Bi-2223 (Sr2Ca2Bi2Cu3O10) | DFT (r2SCAN) | states at Fermi level with spin-orbit coupling: 0.11 per eV per atom
Co2 Zr5 [C2/c] | DFT (r2SCAN) | interband ε2 (0.5 eV): 80 | interband ε2 (0.75 eV): 54 | interband ε2 (1 eV): 45 | interband ε2 (1.25 eV): 38 | interband ε2 (1.5 eV): 31 | interband ε2 (2 eV): 25
Ca1 Rb2 Te4 Th1 [P2/m] | r²SCAN+rVV10 | field gradient Vzz (Ca): 0.58 ×10²¹ V/m² | field gradient's asymmetry (Ca): 0.26 | quadrupole coupling size (Ca): 0.569 MHz | highest NQR line (Ca): 0.121 MHz | field gradient Vzz (Th): -13.2 ×10²¹ V/m² | field gradient's asymmetry (Th): 0.55
Ga2 Hf1 Pd1 [Pnma] | DFT (r2SCAN) | resistivity times mean free path along worst axis: 98.3 ×10⁻¹⁶ Ω m²